Calculated properties

| formula | symmetry | system | functional | result |
|---|---|---|---|---|
| OsIrS4 | No. 10 | 1.5 GPa | rVV10 | distance from osmium to the furthest atom in its first coordination sphere 2.400 Å; volumetric strain -2.338 % |
| marcasite-type OsP2 | Pnnm | +1.6% uniaxial strain along [010] | PBE | distance from osmium to the furthest atom in its first coordination sphere 2.400 Å; average Poisson strain -0.253 % |
| OsFe3B4 | No. 6 | (001) plane strained biaxially by +2% | PBE | distance from osmium to the furthest atom in its first coordination sphere 2.271 Å; out-of-plane strain ε⊥ for the (001) orientation -2.227 % |
| K2OsCl4Br2 | No. 44 | - | PBEsol | distance from osmium to the furthest atom in its first coordination sphere 2.466 Å |
| OsPAs | No. 31 | 4 GPa | PBE | distance from osmium to the furthest atom in its first coordination sphere 2.516 Å; volumetric strain -2.048 % |